| crystal | system | functional | remark | deformation energy of the substrate [eV] | deformation energy of the adsorbate [eV] | interaction energy (E$_{int}$) of the distorted fragments, adsorbate and surface [eV] | non-local van der Waals contribution to the adsorption energy [eV] | zero-point energy change upon adsorption (ΔZPE) [eV] | maximum adsorbate vibrational wavenumber (harmonic approximation) [1/cm] |
|---|---|---|---|---|---|---|---|---|---|
| H$_2$O$_2$ on the GaN(0001) surface with 3/4 ML NH$_2$ and 1/4 ML NH$_3$ on the top Ga atoms | undissociated, 0.95 molecules/nm² | r²SCAN+rVV10 | the slab has an unscreened polarization field | 0.14 | 0.05 | -0.71 | -0.13 | 0.04 | 3761 |